Calculated properties

Calculations on SiCl4 on Co/Si-terminated CoSi(100) in the presence of preadsorbed PF3 (3.4 × 10¹⁴ cm⁻²) (in-plane cell area 1.17 nm²) with rev-vdW-DF2 (remark: this method missed its lab check on clean surfaces) yield an adsorption energy (negative if bound) of -0.67 eV and a change in adsorption energy from the clean surface (positive if weaker) of -0.04 eV.

With DD-r²SCAN, we obtain for a Br_O center in bixbyite In2O3 (space group Ia-3, No. 206) (total spin moment of 0 μB in the +3 charge state and 1 μB in the +2 charge state) a mass-weighted displacement ΔQ between the charge states (+3/+2) of 5.64 amu^½ Å and a largest displacement of an atom between the charge states (+3/+2) of 0.36 Å.

Calculations on gaseous SnBr3 (name: tin tribromide) with binary-encounter-Bethe (BEB) theory on G0W0 levels//ωB97X-D3(BJ) (remark: this method missed its lab check) yield a peak total electron-impact ionization cross section of 16.9 Å².

With r²SCAN+rVV10//rev-vdW-DF2, we obtain for Si2H6* → SiH3SiH2* + H* on Mo(321) already carrying 5.4 × 10¹⁴ Si adatoms/cm² (in-plane cell area 1.11 nm²) (remark: the same calculation in rev-vdW-DF2 missed its lab check on clean surfaces' barriers; a bond is so stretched that an adsorbate may be little more than its pieces) a reverse activation barrier from the separately adsorbed products of 0.94 eV.

Calculations on a Ge_Ti center in Si3Ti5 (space group P63/mcm, No. 193) (lowest-energy inequivalent site, rich limits bounded by the elemental phases or spontaneous vacancy formation, competing compounds not considered) with RPBE on r²SCAN geometries (remark: not checked against measurements) yield a solution energy (Ti-rich, Ge from bulk Ge) of 2.09 eV and a solution energy (Si-rich, Ge from bulk Ge) of 0.89 eV.

With r²SCAN on HSE06 geometries, we obtain for B on Si's site next to a vacancy of Si in 3C-SiC (space group F-43m) (3C polytype, charge -1, spin 1, about Cs symmetry) (remark: the ground state is unsure; may be spin-contaminated) a net spin on all the B atoms of 0.01 electrons, a net spin on all the C atoms of 1.93 electrons and a net spin on all the Si atoms of 0.06 electrons.

With r²SCAN molecular dynamics, we obtain for the recoil ejection of O from the surface of pristine Al(111) after an uptake of 7.3 O atoms nm⁻² (outermost O atom with 3 O-Al bonds to the surface, 10.56 eV recoil along the outward surface normal, 0.83 nm² cell, 0 K, single trajectory) a rise of the O (at 4.87 fs) of 0.54 Å, a rise of the O (at 10.37 fs) of 1.07 Å, a rise of the O (at 15.98 fs) of 1.51 Å, a rise of the O (at 24.37 fs) of 2.04 Å, a rise of the O (at 34.43 fs) of 2.57 Å and a rise of the O (at 44.12 fs) of 3.01 Å.

With optB88-vdW//rev-vdW-DF2, we obtain for the reaction Pt(CH3)2(cod)(g) + 10 O2(g) → Pt(s) + 10 CO2(g) + 9 H2(g) (cod: 1,5-cyclooctadiene) (remark: this method missed its lab check, putting depositions too far uphill) an electronic reaction energy of -38.85 eV, a reaction free energy with each gas at 1 bar (200 °C) of -44.67 eV, a reaction free energy with each gas at 1 bar (300 °C) of -45.60 eV and a reaction free energy with each gas at 1 bar (400 °C) of -46.56 eV.